First-principles data

formula & symmetry & functional & result & experimental value \\
\hline
Rb3SrMg2F9 & P-3m1 & DFT-r2SCAN & valence-band hole effective mass within the ab plane 5.9 m₀; m*$_{h}$,∥c 8.6 m₀ & - \\
RbAuPuS$_{3}$ & Cmcm & r²SCAN+rVV10 & m*$_{h}$,∥c 0.69 m₀; m$_{h}$* along a 3.0 m₀ & - \\
Ni$_{3}$(PO$_{4}$)$_{2}$ & Cmce & r²SCAN+U & m$_{h}$* along a 2.2 m₀; m*$_{h}$,∥c 5.5 m₀; hole mass along the b-axis 13 m₀ & - \\
C$_{8}$H$_{22}$Al$_{2}$F$_{2}$N$_{2}$O$_{8}$P$_{2}$ & P-1 & r²SCAN+rVV10 & hole effective mass at 14 degrees from the crystallographic a direction 8.4 m₀; hole mass m$_{h}$ at 9 degrees from [1−10] 38 m₀ & - \\
CaSbO$_{2}$At & Cmcm & DFT-r2SCAN & m$_{h}$* along a 0.33 m₀; m*$_{h}$,∥c 0.50 m₀; hole mass along the b-axis 48 m₀ & - \\
CsLuSe2 & P63/mmc & r²SCAN+rVV10 & valence-band hole effective mass within the ab plane 0.56 m₀; m*$_{h}$,∥c 40 m₀ & - \\
CaLaAsS & R3m & r²SCAN+rVV10 & valence-band hole effective mass within the ab plane 0.80 m₀; m*$_{h}$,∥c 1.0 m₀ & - \\
LaGaZrO5 & C2/c & DFT-r2SCAN & m$_{h}$* (6° from a*) 1.4 m₀; m* of holes at 6° from the c-axis 2.9 m₀; hole mass along the b-axis 9.6 m₀ & - \\
Li$_{2}$MnV(PO$_{4}$)$_{2}$F$_{2}$ & P-1 & r²SCAN+U & hole mass m$_{h}$ at 20 degrees from [10−1] 2.4 m₀; hole mass m$_{h}$ at 14 degrees from [1−11] 5.7 m₀ & - \\
LaVO$_{3}$ & Imma & r²SCAN+U & m*$_{h}$,∥c 3.3 m₀; m$_{h}$* along a 5.5 m₀; hole mass along the b-axis 46 m₀ & LaVO3 (Pnma): hole mass = 17 m_e (polycrystal, from transport data) \\
MgMn$_{4}$Cr$_{2}$O$_{12}$ & C2 & r²SCAN+U+rVV10 & m$_{h}$* along a 4.3 m₀; hole mass along the b-axis 4.7 m₀; hole effective mass perpendicular to the ab plane 32 m₀ & - \\
Cs$_{2}$LiVCl$_{6}$ & P-3m1 & r²SCAN+U+rVV10 & valence-band hole effective mass within the ab plane 46 m₀ & - \\
SrCaH$_{2}$Cl$_{2}$ & P4mm & DFT-r2SCAN & valence-band hole effective mass within the ab plane 5.5 m₀; m*$_{h}$,∥c 19 m₀ & - \\
β-HgCrO$_{4}$ & - & DFT-r2SCAN & m*$_{h}$,∥c 1.4 m₀; hole mass along the b-axis 1.8 m₀; m$_{h}$* along a 2.4 m₀ & - \\
SnP3O9 & P-6c2 & DFT-r2SCAN & valence-band hole effective mass within the ab plane 21 m₀; m*$_{h}$,∥c 0.61 m₀ & - \\
Ra$_{2}$PoO$_{4}$ & I4/mmm & DFT-r2SCAN & valence-band hole effective mass within the ab plane 0.094 m₀ & - \\